Simulation summary

With harmonic transition-state theory on r2SCAN+rVV10//rev-vdW-DF2, we obtain for the reaction Mo(CH2CHCH2)Cp(CO)2* → Mo(CH2CHCH2)Cp(CO)* + CO* on Mo(321) precovered with 10.8 H per nm² (periodic surface cell of 1.67 square nanometres) (remark: the same calculation in rev-vdW-DF2 missed its lab check on clean surfaces' barriers; the saddle has no imaginary mode on a rigid slab; may be too fast, as any rise to the separated fragments isn't counted) a decadic logarithm of the reactive sticking coefficient at 300 °C in the absence of blocking by the layer of 0.0.
Calculations on Ir(MeCp)(cod) adsorbed on Ir(211) precovered with 7.7 CO per nm² (1.82 nm² cell, cod: 1,5-cyclooctadiene) with r2SCAN+rVV10//rev-vdW-DF2 (remark: the same calculation in rev-vdW-DF2 missed its lab check on clean surfaces; an adsorbate's ring lies on the surface, and has nearly left its metal; it binds differently on the clean surface) yield a shift in adsorption energy vs. the clean surface (positive if weaker) of 3.22 eV.
With PBEsol, we obtain for the band of the torsion of OH bonded to Ga (one mode per cell) at the reacting site before the step O-ZrCl3* + H2O → O-ZrCl2(OH)* + HCl (earlier: ZrCl4 binds at O-H and loses Cl as HCl) on amorphous InGaZnO₄ with 6.9 OH/nm² (slab model with a cell area of 1.2 nm²) (remark: such values missed their lab check in r2SCAN+rVV10; one small patch, and a learned potential made the glass; other bonds also changed, which the equation doesn't show) a harmonic vibrational wavenumber ν̃ of 656 1/cm.
Calculations on the SiCl₄* → SiCl₃* + Cl* step on Co/Si-terminated CoSi(100) carrying 1.3 preadsorbed N,N'-diisopropylacetamidinate (iPr-amd) ligands per nm² (1.56 nm² cell, iPr-amd: N,N'-diisopropylacetamidinate) with optB88-vdW//rev-vdW-DF2 (remark: the same calculation in rev-vdW-DF2 missed its lab check on clean surfaces' barriers; DFT didn't follow the whole path) yield an intrinsic activation energy of the surface step, from the adsorbed reactant of 0.51 eV.
Calculations on atomic I adsorbed on Ni-terminated δ-Ni2Si(100) (axes b < a < c) precovered with 5.7 CO per nm² (1.05 nm² cell) with rev-vdW-DF2 (remark: the layer rearranges into a higher form than its reference, and a lower one may exist) yield a minimum adsorbate–surface I–Ni distance of 2.54 Å.
With binary-encounter-Bethe (BEB) theory on Hartree-Fock orbitals with an ωB97M-V threshold, we obtain for gaseous BMe2(SMe) (name: (methanethiolato)dimethylborane) (remark: this method missed its lab check) a peak electron-impact total ionization cross section (TICS) of 14.2 Å².
With PBEsol, we obtain for Rh_3/SiO₂(101) (α-cristobalite, 4.9 NH₂ nm⁻²) (non-reacted adsorption configuration) (remark: the same calculation in r2SCAN+rVV10 missed its lab check; may include a change of the surface itself; rests on an intact structure that is metastable against reacting with the surface; the surface is metastable, as it has a lower form) an energy difference between heaped or upright and flat-lying structures (former minus latter) of -0.48 eV.
With HSE06, we obtain for a Zr-for-Ga substitution (Zr(Ga)) in zincblende GaAs (F4̄3m) (spin state with total moment 0 μB for defect charge +1 and 1 μB for defect charge 0) (remark: such barriers missed their lab check, and real ones can be far lower) a classical electron capture barrier at charge +1 from the configuration coordinate diagram of 0.16 eV and an electron capture barrier from Marcus theory (initial charge state +1) of 0.15 eV.
With TASK on r2SCAN geometries, we obtain for 4H-SiC (P63mc) with Bi on 0.781% of the Si sites (3.8×10²⁰ cm⁻³) (periodic array of neutral dopants, site beside 4 C (quasi-cubic), at the undoped r2SCAN lattice, site symmetry 3m, no spin-orbit coupling) (remark: not checked against measurements; another form is close in energy, and other methods may prefer it) a spin-down (minority) shift on doping of the lowest branch of the split conduction band edge of -0.292 eV, a spectral weight of the lowest minority-spin CBM-derived level of 13 %, a doping-induced conduction-band-edge shift ΔE_c for the second-lowest split component (minority spin) of -0.022 eV, a minority-spin spectral weight carried by the second-lowest level arising from the splitting of the conduction band minimum (CBM) of 66 %, a minority-spin shift of the third-lowest conduction-band-edge sublevel upon doping of 0.093 eV and a share of spectral weight in the third-lowest sublevel of the split CBM, minority spin of 18 %.
With r2SCAN with HSE06 band edges, we obtain for a Mg-for-Zn substitution (Mg(Zn)) in inverse spinel Zn₂SnO₄ (P4₁22) (site 4a, first shell 6 × O at 2.13 Å on average, μ_i = μ_i(elemental)) (remark: not checked against measurements) an E_form (E_F at midgap) of -2.88 eV and an equilibrium charge state for a mid-gap Fermi level of 0.00 e.
With G0W0@ωB97X-D3(BJ)//ωB97X-D3(BJ), we obtain for gaseous Ta(SiMe3)Cl4 (name: tetrachloro(trimethylsilyl)tantalum) (remark: not checked against measurements) a binding energy of occupied level 19, counted from the highest, with levels of like energy grouped of 23.1 eV, a binding energy of occupied level 20, counted from the highest, with levels of like energy grouped of 24.6 eV and a binding energy of occupied level 21, counted from the highest, with levels of like energy grouped of 25.3 eV.
Calculations on the etch step (*N)2(*NH)Si(NH2) + HF(g) + NH3(g) → (*N)2(*NH)SiF + NH3(g) + NH3(g) (HF replacing NH2, with NH3 as the proton's relay) on amorphous Si3N4 with 4.3 NH2 and 4.3 NH per nm² (at the Si that starts bonded to N at 1.71, N at 1.71, N at 1.81 and N at 1.85 Å, whose 1.71 Å bond breaks, 1.16 nm² cell) with HSE06-D3(BJ)//r2SCAN+rVV10 (remark: not checked against measurements; its edge-sharing tetrahedra may be unusually reactive; one patch of a glass that a learned potential made; one site of one small amorphous model; the surface is metastable, as it has a lower form) yield a ΣE(isolated products) − ΣE(isolated reactants) of -0.86 eV, a reaction energy from separated reactants to adsorbed products of -1.64 eV and an E_des (both gaseous products together) of 0.78 eV.